DFT results

Calculations on the carbon–carbon complex (CO–CO) in sapphire (Al<sub>2</sub>O<sub>3</sub>) (charge 0, spin 1, about C1 symmetry, nucleus: Al with 5 O at 1.87 to 2.02 Å and 1 C at 1.97 Å, 2.78 Å from the atom with the most spin) with HSE06 hybrid DFT yield a quadrupole coupling eQVzz/h of ²⁷Al of -7.91 MHz, a field-gradient asymmetry η of 0.51, a net spin on the atom (in its Voronoi cell) of 0.066 electrons, a net s spin on the atom (in its PAW sphere) of 0.020 electrons, a net p spin on the atom (in its PAW sphere) of 0.024 electrons and a net d spin on the atom (in its PAW sphere) of 0.011 electrons. With DD-PBE0 on HSE06 geometries, we obtain for Na on Al's site in wurtzite AlN (P63mc) (charge -1, spin 1/2, about Cs symmetry, nucleus: Al with 4 N at 1.87 to 1.91 Å, 1.91 Å from the atom with the most spin) a quadrupole coupling eQVzz/h of ²⁷Al of 6.27 MHz and a net spin on the atom (in its Voronoi cell) of 0.000 electrons.